{"formula": "Ga3NPAs", "sg": "Cm", "case": "+2% biaxial strain in the (001) plane", "xc": "PBEsol", "density of states within about 0.2 eV of the Fermi level [states/eV per atom]": 0.011, "energy relative to the unstrained cell [meV/atom]": 7.276, "mean in-plane stress, positive in tension [GPa]": 3.296}
{"formula": "GeSi3", "sg": "Pmn2_1, #31", "case": "+3% biaxial strain in the (010) plane, other dimensions held", "xc": "PBEsol", "energy relative to the unstrained cell [meV/atom]": 23.54, "mean in-plane stress, positive in tension [GPa]": 5.777}
{"formula": "In4AlN5", "sg": "R-3m, #166", "xc": "SevenNet-l3i5 (machine-learned potential)", "bulk modulus [GPa]": 181}
{"formula": "In2PAs", "sg": "F-43m, #216", "xc": "HSE06@PBE", "calculated smallest direct gap [eV]": 0.803}
{"formula": "Sc2InAlN4", "sg": "C2/m, #12", "case": "+1.6% uniaxial strain along [100]", "xc": "PBEsol", "remark": "doubtful", "mean electron mass [m_e]": 0.61}
{"formula": "bcc Ni", "xc": "LDA", "remark": "doubtful: the cell is unstable against strain in DFT", "elastic constant C11 [GPa]": 213.1, "elastic constant C12 [GPa]": 271.4, "elastic constant C44 [GPa]": 199.4}
{"formula": "Ti2GeSi3", "sg": "C2, #5", "case": "+1.5% shear strain between [100] and [010]", "xc": "PBE", "density of states within about 0.2 eV of the Fermi level [states/eV per atom]": 0.377, "energy relative to the unstrained cell [meV/atom]": 1.103, "shear stress [GPa]": 1.595}
{"formula": "CdZnO2", "sg": "P3m1, #156", "case": "+2% biaxial strain in the (0001) plane, other dimensions held", "xc": "PBEsol", "lowest optical phonon at the zone centre (negative if imaginary) [cm⁻¹]": 72.56}
{"formula": "calcite-type VBO3", "sg": "R-3c", "xc": "AM05", "density of states within about 0.2 eV of the Fermi level [states/eV per atom]": 0.417, "spin polarisation near the Fermi level [%]": 100, "largest spin moment on one atom [μB]": 1.897}
{"formula": "PtSe2", "case": "2D sheet", "xc": "PBEsol", "lattice constant a [Å]": 3.701, "mean distance to the nearest neighbour [Å]": 2.499, "height between the outermost atoms [Å]": 2.592, "shortest distance from Pt to its first shell of neighbours [Å]": 2.499, "longest distance from Pt to its first shell of neighbours [Å]": 2.499}
{"formula": "TiNbO4", "sg": "P-42_1m, #113", "xc": "PBEsol", "largest spin moment on one atom [μB]": 0.001}
{"formula": "CoPd2Si6", "sg": "I4/mmm, #139", "xc": "PET-OMat-S (machine-learned potential)", "shear modulus (Hill average) [GPa]": 29.91, "Young's modulus (Hill average) [GPa]": 83.28, "elastic constant C11 [GPa]": 187.8, "elastic constant C12 [GPa]": 79.02, "elastic constant C13 [GPa]": 115.2, "elastic constant C33 [GPa]": 166.4}
{"formula": "MgCdZn2Se4", "sg": "Pm, #6", "xc": "PBEsol", "remark": "doubtful", "static permittivity": 9.9}
{"formula": "Ti2S3Se", "sg": "P3m1", "case": "+1.5% biaxial strain in the (0001) plane", "xc": "rev-vdW-DF2", "lattice constant a [Å]": 3.466, "lattice constant c [Å]": 11.43, "density [g/cm³]": 3.783, "mean distance to the nearest neighbour [Å]": 2.451, "shortest distance from Ti to its first shell of neighbours [Å]": 2.409, "longest distance from Ti to its first shell of neighbours [Å]": 2.572}
{"formula": "rutile VO2", "sg": "P4_2/mnm, #136", "xc": "PBEsol", "density [g/cm³]": 4.777, "mean distance to the nearest neighbour [Å]": 1.904, "lattice constant a [Å]": 4.536, "lattice constant c [Å]": 2.803, "mean distance from the V site to its 6 nearest neighbours [Å]": 1.909, "lab value": "density = 4.65 g/cm³ (tetragonal, theoretical density), a = 4.549 Å (tetragonal)"}
{"formula": "Cd3SeTe2", "sg": "Imm2, #44", "case": "+1.5% biaxial strain in the (010) plane, other dimensions held", "xc": "r²SCAN+rVV10", "mean electron mass [m_e]": 0.08}